First-principles data

* Ba2MgSi [P4/nmm]: DFT-r2SCAN calculated E_g 0.00 eV